{"compound": "polar orthorhombic (Pca21) HfO2 with Nd on 18.8% of the cation sites and compensating vacancies on 4.69% of the O sites", "system": "stress-free, one quasi-random Hf26Nd6O61 cell", "method": "HSE06", "remark": "the polar phase is strongly distorted", "mean static dielectric constant at fixed strain": 23.2, "static dielectric constant for E ∥ a (long axis), clamped cell": 21.4, "static dielectric constant along b at fixed strain": 23.8, "static k value along the polar c axis at fixed strain": 24.4}
{"compound": "Zn substitutional at the W site of freestanding single-layer 2H-WS₂", "method": "HSE06", "remark": "the spin is unsure; may be a broken-symmetry spin state; such sites, shapes and spins missed their lab check", "total magnetic moment (spin only) in charge state 0 [Bohr magnetons]": 0.0, "total magnetic moment (spin only) in charge state -2 [Bohr magnetons]": 0.0}
{"compound": "Nb_Ni in NiSi₂(111) (Si-terminated, site depth 3.8 Å)", "method": "BEEF-vdW on rescaled rev-vdW-DF2 geometries", "remark": "the same calculation in rev-vdW-DF2 missed its lab check on pure metals; a whole plane shifted sideways, so it may depend on the slab's size", "energy to replace one nickel atom with niobium, using solid niobium and ferromagnetic solid nickel as reservoirs [eV]": 2.26}
{"compound": "single Cu adatom on the Ru_0.75Zn_0.25 top layer of Ru(0001)", "method": "transition-state theory on RPBE with PBEsol's prefactor", "remark": "not checked against measurements; the added element's arrangement is assumed", "hop frequency per pathway in the easiest direction at 25 °C [s⁻¹]": 5.4e+06, "hop frequency per pathway in the easiest direction at 100 °C [s⁻¹]": 6.9e+07, "hop frequency per pathway in the easiest direction at 250 °C [s⁻¹]": 1.3e+09, "hop frequency per pathway in the easiest direction at 400 °C [s⁻¹]": 6.3e+09}
{"compound": "the gas-phase dissociative electron attachment e⁻ + AlMe2(OMe) → AlMe(OMe) + CH3⁻", "method": "PBE0-D3(BJ)//ωB97X-D3(BJ)", "remark": "not checked against measurements", "Eth (thermochemical, 0 K) [eV]": 3.44}
{"compound": "ordered Hf₀.₅Zr₀.₅O₂", "space_group": "Cmmm, no. 65", "system": "Si at the O position (SiO), on the 4g site with 1 Hf + 2 Zr neighbours at a mean 2.10 Å, with the pure elements as reservoirs", "method": "HSE06", "remark": "an unsure finite-size correction; not checked against measurements", "energy of defect formation with the Fermi level at the gap centre [eV]": 3.50, "energetically most favorable charge state, Fermi level halfway between VBM and CBM [e]": 6, "defect formation energy ΔHD,q (q = +6, EF = EV) [eV]": -12.46}
{"compound": "TiSi₂ (titanium disilicide)", "space_group": "Fddd, no. 70", "system": "(010) slab, outer planes as cut: Si/Si/Ti/Si at depths of 0.0/0.6/1.4/2.1 Å, axes: 4.8 × 8.3 × 8.5 Å", "method": "r2SCAN+rVV10//rev-vdW-DF2", "remark": "not checked against measurements", "surface energy per unit area (at mid-range chemical potentials) [J m⁻²]": 2.20}
{"compound": "[Cu(H₃SiO₄)(H₂O)₅]⁺ in aqueous solution", "system": "octahedral, doublet, ligand bound by 1 O, protonated at O ×3; ligand, in any protonation state: silicate", "method": "B3LYP-D4/C-PCM with no outer waters", "length of the O–H bond to the most positive H atom [angstrom]": 0.972, "ZPE [kJ mol⁻¹]": 446.7, "coordination number of copper": 6}
{"compound": "m-hafnium dioxide", "system": "S at the O position (SO), in its lowest form at each charge", "method": "DD-r2SCAN", "remark": "not checked against measurements", "relaxation volume for q = +2, EF at the VBM [Å^3]": 5.7, "relaxation volume for q = +2, EF at the CBM [Å^3]": 8.2, "change in formation energy per unit tensile biaxial strain in the (001) plane for charge state +2 with the Fermi level at the valence band maximum [meV/%]": -205, "strain sensitivity of the charged-state formation energy at the VBM, q = +2, uniaxial tensile stress along [100], signed per unit tensile strain [meV/%]": 2}
{"compound": "MoO₂Br₂ on Si-terminated Mo₃Si(110)", "method": "rev-vdW-DF2", "remark": "this method missed its lab check on binding energies", "harmonic free energy of adsorption at 10 Pa and 200 °C [eV]": -1.90, "harmonic free energy of adsorption at 10 Pa and 300 °C [eV]": -1.60, "harmonic free energy of adsorption at 10 Pa and 400 °C [eV]": -1.30}
{"compound": "thermal ALD of Ni2Si on Ni-terminated δ-Ni2Si(100) (axes b < a < c) from Ni(Me-amd)2, then Si3H8", "system": "doses: 10 Pa for 2 s then 100 Pa for 10 s, with 5 s purges, Me-amd: N,N'-dimethylacetamidinate", "method": "a mean-field microkinetic model on RPBE//rev-vdW-DF2 (worse than guessing on published processes)", "remark": "this model missed its lab check; growth from the precursor alone may be false; the precursor already loosens a ligand as it lands; the model has no sink for the precursor's carbon, so any that stays limits growth; saturation is unsure, as dense layers rebuild the surface; unlimited, CVD-like growth from an endless supply of gas, off the film's composition", "net areal density of Ni atoms added per cycle at 100 °C [atoms/nm²]": 1900, "net areal density of Si atoms added per cycle at 100 °C [atoms/nm²]": 3700, "net areal density of Ni atoms added per cycle at 200 °C [atoms/nm²]": 160000, "net areal density of Si atoms added per cycle at 200 °C [atoms/nm²]": 320000, "net areal density of Ni atoms added per cycle at 300 °C [atoms/nm²]": 140000, "net areal density of Si atoms added per cycle at 300 °C [atoms/nm²]": 290000}
{"compound": "reaction Sn(SiCl₃)Cl₃⁺(g) → Sn(SiCl₃)Cl₂⁺(g) + Cl(g)", "method": "ωB97M-V//ωB97X-D3(BJ)", "remark": "not checked against measurements", "dissociation energy D_0 [eV]": 1.51}
{"compound": "amorphous In-Ga-Zn oxide (In:Ga:Zn = 10:1:1)", "system": "In atom (bonded to 5 O at 2.01 to 2.23 Å), defect-free, quenched sample 3", "method": "LAK on r2SCAN geometries", "remark": "such values missed their lab check, which had only other elements; a learned potential made the glass; the sign means little, as η is near 1", "¹¹⁵In quadrupole coupling C_Q (eQV_zz/h) [MHz]": 160}
{"compound": "a-InGaZnO₄ (cooling rate 3 K/ps)", "system": "Ga atom (neighbours O at 1.79, 1.85, 1.89 and 1.92 Å; nearest metal Zn at 2.82 Å; 4.07 Å from the defect) at an O vacancy holding one H (charge 0; as H on metal; the missing O was bonded to 1 In, 1 Ga and 1 Zn; nearest metals Zn at 1.7 Å, In at 2.0 Å, Ga at 2.4 Å, Ga at 3.4 Å and Ga at 3.6 Å)", "method": "LAK on r2SCAN geometries", "remark": "not checked against measurements; a learned potential made the glass; the isotropic part lacks core polarization; this form is never the stable one in HSE06", "⁶⁹Ga isotropic hyperfine coupling constant [MHz]": 41.6, "⁶⁹Ga principal hyperfine coupling (smallest in magnitude) [MHz]": 39.3, "intermediate-magnitude principal value of the ⁶⁹Ga hyperfine tensor [MHz]": 39.6, "largest-magnitude principal component of the gallium-69 hyperfine interaction [MHz]": 45.8}
{"compound": "Si₃Ge (P-4m2) doped with antimony to 7.5×10²⁰ cm⁻³ (6.25% of the germanium sites)", "system": "ordered alloy, periodic array of neutral dopants, at the undoped r2SCAN lattice, no spin-orbit coupling", "method": "r2SCAN", "remark": "not checked against measurements; the sampled k-points may miss some valleys", "Fermi energy measured from the bottom of the conduction band [eV]": 0.454}
{"compound": "Al₂Y", "space_group": "Fd3̄m, no. 227", "method": "PBEsol", "remark": "not checked against measurements", "Schottky defect formation energy per formula unit, non-interacting defects [eV]": 5.21, "formation energy of a well-separated antisite pair [eV]": 3.42, "EFP(Al) for a non-interacting vacancy and interstitial [eV]": 5.32, "EFP(Y) for a non-interacting vacancy and interstitial [eV]": 7.66}
{"compound": "α-aluminium oxide", "space_group": "R3̄c, no. 167", "system": "Si at the Al position (SiAl), charge -1", "method": "r2SCAN", "remark": "such values missed their lab check, which had only other elements", "initial-state Al 2p core-level binding-energy shift relative to the perfect crystal, averaged over 3 atoms 2.9 Å from the defect center [eV]": -0.40, "initial-state Al 2p BE shift vs. pristine bulk (one atom at 3.0 Å from the defect center, lower-valued of 2 distinct environments there) [eV]": -0.38, "initial-state Al 2p core-level shift (CLS, binding-energy scale) from pristine bulk for one atom in the shell 3.0 Å from the defect center, higher in value of the shell's 2 site classes [eV]": -0.11, "Al 2p EB(defective) − EB(pristine) in the initial-state picture for an atom 3.1 Å from the defect centre [eV]": -1.10, "initial-state Al 2p core-level binding-energy shift relative to the perfect crystal, averaged over 3 atoms 4.0 Å from the defect center [eV]": -0.72}
{"compound": "gaseous Ir(Me-amd)(CO)", "system": "name: carbonyl(N,N'-dimethylacetamidinato)iridium", "method": "PBE0-D3(BJ)//ωB97X-D3(BJ)", "remark": "not checked against measurements", "vertical IE [eV]": 6.93, "AIE [eV]": 6.70, "vertical EA [eV]": 0.69, "adiabatic EA (anion rearranges during geometry optimization) [eV]": 1.25, "VDE of the anion after isomerisation [eV]": 2.56}
{"compound": "reaction of adsorbed AlH(CH₃)₂ with adsorbed Ti(CH₃)Cl₃ to give adsorbed AlH(CH₃)₂Cl and adsorbed Ti(CH₃)Cl₂ on Al-terminated γ-TiAl(110)", "method": "rev-vdW-DF2", "remark": "this method missed its lab check", "ΔE‡ from the separately adsorbed reactants [eV]": 0.97}
{"compound": "amorphous In-Ga-Zn-O (In:Ga:Zn = 1:1:4)", "system": "O atom (bonded to 2 Ga and 1 Zn at 1.85 to 2.01 Å), defect-free, quenched sample 1", "method": "HSE06 on r2SCAN geometries", "remark": "such values missed their lab check; a learned potential made the glass", "¹⁷O NMR quadrupolar coupling parameter C_Q [MHz]": 4.37}
{"compound": "amorphous SiBCN with 8% H (modelled as Si28B24N54C8H10)", "system": "reaction B-C + H2O → B-OH + H-C of one molecule with one B-C bond, at the bond with the lowest transition state found", "method": "rev-vdW-DF2 on r2SCAN+rVV10 geometries", "remark": "barely checked against measurements; the glass is a bond-switching model; this glass's gap and easiest reactions may be those of defects; probably about 0.2 eV too low, to judge by coupled cluster on molecules; the molecule may have easier ways to react", "activation energy relative to the molecule's lowest-energy state next to the bond [eV]": 1.01}
{"compound": "YRhGa", "space_group": "Pnma, no. 62", "system": "r2SCAN structure, axes b < a < c", "method": "PBEsol + Boltzmann transport with a constant relaxation time", "remark": "the same calculation in r2SCAN missed its lab check on Hall coefficients for a constant mean free path; so anisotropic that a polycrystal's value can lie far from the mean", "ordinary RH at 295 K (H ∥ a, low-field limit, negative if electron-like) [×10⁻¹⁰ m³/C]": 4.71, "295 K ordinary Hall coeff. (low field, B along b, − for electrons, + for holes) [×10⁻¹⁰ m³/C]": -7.51, "initial slope dρ_H/dB of the ordinary Hall resistivity at 295 K for B ∥ c (negative if electron-like) [×10⁻¹⁰ m³/C]": 3.49, "direction-averaged ordinary low-field Hall coefficient RH at 295 K (negative for electrons) [×10⁻¹⁰ m³/C]": 0.230}
{"compound": "gaseous ZnEt(NCO)", "system": "name: ethyl(isocyanato)zinc", "method": "ωB97M-V without VV10//ωB97X-D3(BJ)", "dipole moment [D]": 4.24}
{"compound": "reaction Ir(acac)* + H* → Ir* + Hacac* on Ir(111)", "system": "Hacac: acetylacetone (enol), acac: acetylacetonate", "method": "RPBE//rev-vdW-DF2", "remark": "only an estimate, as no saddle converged", "ΔE‡ from the separately adsorbed reactants [eV]": 1.54}